Computed values

Calculations on an ultrathin sheet of PdN2O6 (P21/c) (2L) with v2-sregTM yield an electron affinity of 5.3 eV.
Calculations on the (110) surface of Ba2SrCl6 (Immm) (8.2 Å film) with optB86b-vdW yield an electron affinity of 2.1 eV.
Calculations on KLi2AsBr6(11-20) (R-3) (d_slab = 13.4 Å) with HSE06 hybrid DFT yield an electron affinity of 3.7 eV.
Calculations on the (010) surface of TlInF3 (C2/m) (8.7 Å film) with DFT-LDA yield an electron affinity of 3.7 eV.
Calculations on the (001) surface of rock-salt AgF (Fm-3m) (4.9 Å film) with DFT (PBEsol) yield an electron affinity of 5.7 eV.
With HSE06+SOC, we obtain for an In_W center in a sheet of ordered W0.5Mo0.5S0.5Se1.5 (on 1 of 6 sublattice sites) (remark: doubtful) an electron affinity of 5.0 eV.
With rev-vdW-DF2, we obtain for ordered In0.5Ga0.5Sb(010) (Pmc21) (d_slab = 7.7 Å) an electron affinity of 4.2 eV.
Calculations on hexagonal YH3O3(0001) (d_slab = 8.7 Å) with N12-SX yield an electron affinity of 1.0 eV.
With HSE06 hybrid DFT, we obtain for ordered In0.5Ga0.5AlO3(001) (C2/c) (d_slab = 5.2 Å) an electron affinity of 4.6 eV.
Calculations on a neutral V_I center (next to 3 Ge) in a sheet of SrGe2I6 (27-atom host supercell) with GAM yield an electron affinity of 4.2 eV.
Calculations on AgSbSe(010) (Pnma) (d_slab = 6.4 Å) with HSE06 hybrid DFT yield an electron affinity of 4.0 eV.
Calculations on ordered Sn0.5Si0.5O2(010) (Cmmm) (d_slab = 12.9 Å) with DFT (PBEsol) yield an electron affinity of 5.8 eV.